First-principles data

WCr3 in Fm-3m, (110) surface, 10.3 Å film by PBEsol+DMFT → largest lasting moment of a d shell in the paramagnet 0.513 μB, largest instantaneous moment of a d shell 2.204 μB, mass enhancement of the quasiparticles 1.312
VMo₂S₄ in P1̄, W substitutional on Mo, on 1 of 8 sublattice sites by PBEsol+DMFT (remark: doubtful: the cells may differ in a second way, such as a distortion that only some of them made, so their differences needn't come from the stated change) → largest lasting moment of a d shell in the paramagnet 2.207 μB, largest instantaneous moment of a d shell 2.610 μB
Ba₃FeBi₂O₉ in P3̄m1, neutral O vacancy defect (next to 2 Bi), 30-atom supercell by PBEsol+DMFT → largest lasting moment of a d shell in the paramagnet 4.058 μB, largest instantaneous moment of a d shell 4.171 μB
VFe₄Au in F4̄3m, Ta substitutional on vanadium, on 1 of 4 sublattice sites by PBEsol+DMFT → largest lasting moment of a d shell in the paramagnet 1.236 μB, largest instantaneous moment of a d shell 2.102 μB
Sr₂IrRhO₈ in C2 by PBEsol+DMFT → largest lasting moment of a d shell in the paramagnet 0.208 μB, largest instantaneous moment of a d shell 1.381 μB, mass enhancement of the quasiparticles 1.060
MnFe3Se4 in P-42m, Au substituting for Mn, 1 in 4 by PBEsol+DMFT → largest lasting moment of a d shell in the paramagnet 2.369 μB, largest instantaneous moment of a d shell 2.683 μB
zircon-type ZrSiO₄, Pd substitutional on Zr, on 1 of 6 sublattice sites by PBEsol+DMFT → largest lasting moment of a d shell in the paramagnet 0.000 μB, largest instantaneous moment of a d shell 1.113 μB
L21 HfPd₂Al (110) surface, thickness t = 4.5 Å by PBEsol+DMFT → largest lasting moment of a d shell in the paramagnet 0.019 μB, largest instantaneous moment of a d shell 0.777 μB, mass enhancement of the quasiparticles 1.006
fluorite-type CoSi2 in Fm-3m by PBEsol+DMFT → largest lasting moment of a d shell in the paramagnet 0.016 μB, largest instantaneous moment of a d shell 1.274 μB
Mg₃HfNi₄ in P4/mmm by PBEsol+DMFT → largest lasting moment of a d shell in the paramagnet 0.101 μB, largest instantaneous moment of a d shell 0.981 μB, mass enhancement of the quasiparticles 1.242
TiCo in Pm-3m, Pb substituting for Ti, 1 in 16 by PBEsol+DMFT → largest lasting moment of a d shell in the paramagnet 0.515 μB, largest instantaneous moment of a d shell 1.624 μB
WFePd₆ in P4/mmm, neutral W vacancy defect, 32-atom supercell by PBEsol+DMFT → largest lasting moment of a d shell in the paramagnet 3.067 μB, largest instantaneous moment of a d shell 3.158 μB
Ta4Nb2C5 in C2/m by PBEsol+DMFT → largest lasting moment of a d shell in the paramagnet 0.081 μB, largest instantaneous moment of a d shell 1.663 μB
TaRh in P4/nmm by PBEsol+DMFT → largest lasting moment of a d shell in the paramagnet 0.067 μB, largest instantaneous moment of a d shell 1.244 μB, mass enhancement of the quasiparticles 1.070
TaV₅Rh₂ in P4̄m2 by PBEsol+DMFT → largest lasting moment of a d shell in the paramagnet 0.205 μB, largest instantaneous moment of a d shell 1.901 μB
Tl₃TaS₄ in I4̄3m, Mo substitutional on Ta, on 1 of 4 sublattice sites by PBEsol+DMFT → largest lasting moment of a d shell in the paramagnet 0.880 μB, largest instantaneous moment of a d shell 1.842 μB
Co2Pt, (110) film, about 7 Å thick ({100} on the underlying cubic axes), with Ni for the outermost Co by PBEsol+DMFT → largest lasting moment of a d shell in the paramagnet 1.245 μB, largest instantaneous moment of a d shell 1.761 μB, mass enhancement of the quasiparticles 2.956
IrNiO4 in I41md, (110) surface, 6.6 Å film by PBEsol+DMFT → largest lasting moment of a d shell in the paramagnet 0.638 μB, largest instantaneous moment of a d shell 1.420 μB, mass enhancement of the quasiparticles 1.321
RuIr₂Co₂ in P3̄m1 by PBEsol+DMFT → largest lasting moment of a d shell in the paramagnet 0.766 μB, largest instantaneous moment of a d shell 1.623 μB, mass enhancement of the quasiparticles 1.961
pseudobrookite Sc₂TiO₅ (001) surface, thickness t = 10.0 Å by PBEsol+DMFT → largest lasting moment of a d shell in the paramagnet 0.028 μB, largest instantaneous moment of a d shell 1.199 μB
Zr2FeIn in P4/mmm by PBEsol+DMFT → largest lasting moment of a d shell in the paramagnet 0.739 μB, largest instantaneous moment of a d shell 1.835 μB, mass enhancement of the quasiparticles 1.670
Mg₅MnS₆ in C2/m, neutral interstitial F, 36-atom supercell by PBEsol+DMFT → largest lasting moment of a d shell in the paramagnet 4.801 μB, largest instantaneous moment of a d shell 4.821 μB
Fe3Al in Fm-3m, Sb substituting for Al, 1 in 8 by PBEsol+DMFT → largest lasting moment of a d shell in the paramagnet 2.339 μB, largest instantaneous moment of a d shell 2.619 μB
PtNi₂ in C2/m by PBEsol+DMFT → largest lasting moment of a d shell in the paramagnet 0.328 μB, largest instantaneous moment of a d shell 1.058 μB, mass enhancement of the quasiparticles 1.854